compound, symmetry, system, method, result, expt.
KH, Fm-3m, -, GGA-PBEsol, mass per unit volume 1.536 g cm⁻³; average nearest-neighbor distance 2.788 Å; a 5.576 Å; avg. NN distance at the K site (6 neighbors) 2.788 Å, "density 1.47 g/cm³ (B1), a = 5.708 Å (fcc)"
Mg3BiSb, "C2/m, monoclinic", -, GGA-PBEsol, mass per unit volume 5.028 g cm⁻³; average nearest-neighbor distance 2.898 Å; a 16.55 Å; lattice parameter b 4.611 Å; c-axis lattice parameter 7.961 Å; β (conventional cell) 118.7 °, -
ordered Sn0.5Ge0.5, "F-43m, cubic", +0.8% biaxial strain parallel to (001), r2SCAN meta-GGA, mass per unit volume 5.475 g cm⁻³; average nearest-neighbor distance 2.661 Å; shortest center-to-vertex distance in the Sn coordination polyhedron 2.661 Å; distance from Sn to its farthest first-shell neighbor 2.661 Å; lattice strain Δd/d_0 of the (001) planes -0.695 %, -
NbRuSi, "F-43m, cubic", -, GGA-PBEsol, mass per unit volume 7.348 g cm⁻³; average nearest-neighbor distance 2.535 Å; a 5.855 Å; avg. NN distance at the Nb site (4 neighbors) 2.535 Å, -
CdCuP, P63/mmc, -, GGA-PBEsol, mass per unit volume 6.937 g cm⁻³; average nearest-neighbor distance 2.480 Å; a 3.904 Å; c-axis lattice parameter 7.507 Å; avg. NN distance at the Cd site (12 neighbors) 2.933 Å, -
CaPb3Se4, "Pm-3m, cubic", -, GGA-PBEsol, mass per unit volume 7.301 g cm⁻³; average nearest-neighbor distance 3.029 Å; a 6.058 Å; average bond length from Ca to its 6 closest atoms 3.029 Å; average bond length from Pb to its 6 closest atoms 3.029 Å, -
GaB3P4, "P-43m, cubic", -, GGA-PBEsol, mass per unit volume 3.476 g cm⁻³; average nearest-neighbor distance 2.041 Å; a 4.762 Å; average bond length from B to its 4 closest atoms 2.017 Å; average bond length from Ga to its 4 closest atoms 2.211 Å, -
SiO2, "I41/amd, tetragonal", -, GGA-PBEsol, mass per unit volume 3.873 g cm⁻³; average nearest-neighbor distance 1.760 Å; a 3.494 Å; c-axis lattice parameter 8.439 Å; shortest interatomic distance involving Si 1.760 Å, SiO2 (hexagonal quartz-like): density 2.65 g/cm³
BeZnSeTe, "R3m, rhombohedral", -, GGA-PBEsol, mass per unit volume 5.251 g cm⁻³; average nearest-neighbor distance 2.326 Å; a 3.980 Å; c-axis lattice parameter 19.43 Å; avg. NN distance at the Be site (4 neighbors) 2.380 Å, -
ordered Mg0.5Zn0.5O, "P4/mmm, tetragonal", -, GGA-PBEsol, mass per unit volume 5.283 g cm⁻³; average nearest-neighbor distance 2.119 Å; average bond length from Mg to its 6 closest atoms 2.122 Å; average bond length from Zn to its 6 closest atoms 2.122 Å, -
BaCa2Sb2, "P-3m1, trigonal", -, GGA-PBEsol, mass per unit volume 4.069 g cm⁻³; average nearest-neighbor distance 3.212 Å; a 5.145 Å; c-axis lattice parameter 8.207 Å; avg. NN distance at the Ca site (4 neighbors) 3.138 Å, -
cubic AlAs, -, -1% [001] uniaxial strain, GGA-PBEsol, mass per unit volume 3.707 g cm⁻³; average nearest-neighbor distance 2.457 Å; shortest center-to-vertex distance in the Al coordination polyhedron 2.457 Å; distance from Al to its farthest first-shell neighbor 2.457 Å; average lateral strain 0.340 %, unstrained AlAs (F-43m): density 3.729 g/cm³ (300 K)
Ta2Be, "I4/mcm, tetragonal", -, GGA-PBEsol, mass per unit volume 14.20 g cm⁻³; average nearest-neighbor distance 2.509 Å; a 5.985 Å; c-axis lattice parameter 4.842 Å; avg. NN distance at the Be site (10 neighbors) 2.526 Å, "a = 5.99, c = 4.85 Å (CuAl2 type)"
In2AlPAs2, "I-4m2, tetragonal", -, GGA-PBEsol, mass per unit volume 4.769 g cm⁻³; average nearest-neighbor distance 2.511 Å; a 4.158 Å; c-axis lattice parameter 17.62 Å; avg. NN distance at the Al site (4 neighbors) 2.477 Å, -
wurtzite CdTe, P63mc, -, GGA-PBEsol, mass per unit volume 5.821 g cm⁻³; average nearest-neighbor distance 2.811 Å; a 4.585 Å; c-axis lattice parameter 7.521 Å; shortest interatomic distance involving Cd 2.811 Å, "density 5.9 g/cm³ (wurtzite, 300 K), a = 4.57, c = 7.47 Å (wurtzite, 298 K)"
TaInN2, P3m1, -, GGA-PBEsol, mass per unit volume 7.547 g cm⁻³; average nearest-neighbor distance 2.008 Å; a 3.340 Å; c-axis lattice parameter 7.372 Å; avg. NN distance at the In site (4 neighbors) 2.578 Å, -
Li, Fm-3m, -, GGA-PBEsol, mass per unit volume 0.569 g cm⁻³; average nearest-neighbor distance 3.059 Å; a 4.327 Å; avg. NN distance at the Li site (12 neighbors) 3.059 Å, "density 0.5445 g/cm³ (ccp, 78 K), a = 4.379 Å (β, fcc, low-temperature form)"
HfBe, "Cmmm, orthorhombic", -, GGA-PBEsol, mass per unit volume 10.54 g cm⁻³; average nearest-neighbor distance 2.677 Å; average bond length from Be to its 12 closest atoms 2.814 Å; average bond length from Hf to its 12 closest atoms 2.814 Å, -
TiMoC, "P3m1, trigonal", -, GGA-PBEsol, mass per unit volume 7.015 g cm⁻³; average nearest-neighbor distance 2.100 Å; a 2.986 Å; c-axis lattice parameter 4.776 Å; avg. NN distance at the Ti site (3 neighbors) 2.096 Å, -
CuAlSe2, "R-3m, rhombohedral", -, GGA-PBEsol, mass per unit volume 4.753 g cm⁻³; average nearest-neighbor distance 2.318 Å; a 3.731 Å; c-axis lattice parameter 21.60 Å; avg. NN distance at the Se site (4 neighbors) 2.470 Å, "CuAlSe2 (chalcopyrite, I-42d): density 4.7 g/cm³"
rock-salt SrS, "Fm-3m, cubic", +1% [001] uniaxial strain, GGA-PBEsol, mass per unit volume 3.712 g cm⁻³; average nearest-neighbor distance 2.980 Å; shortest center-to-vertex distance in the Sr coordination polyhedron 2.980 Å; distance from Sr to its farthest first-shell neighbor 3.014 Å; average lateral strain -0.130 %, unstrained SrS (Fm-3m): density 3.643 g/cm³
L12 ZrIr3, "Pm-3m, cubic", -1.5% biaxial strain parallel to (001), GGA-PBEsol, mass per unit volume 18.49 g cm⁻³; average nearest-neighbor distance 2.740 Å; shortest center-to-vertex distance in the Zr coordination polyhedron 2.740 Å; distance from Zr to its farthest first-shell neighbor 2.783 Å; lattice strain Δd/d_0 of the (001) planes 1.573 %, -
TaGaN2, P3m1, -, GGA-PBEsol, mass per unit volume 9.426 g cm⁻³; average nearest-neighbor distance 1.980 Å; a 3.153 Å; c-axis lattice parameter 5.702 Å; avg. NN distance at the Ga site (4 neighbors) 1.945 Å, -
Nb4Ru2CN, "P-3m1, trigonal", -, GGA-PBEsol, mass per unit volume 9.247 g cm⁻³; average nearest-neighbor distance 2.300 Å; a 3.043 Å; c-axis lattice parameter 13.43 Å; avg. NN distance at the Ru site (12 neighbors) 2.896 Å, -